Calculated properties

With DFT (PBEsol), we obtain for K4Sc2In2PO7 [Cm] (close pair) a calculated widest gap near the Fermi level of 1.445 eV and a calculated gap between filled and empty levels of 1.445 eV.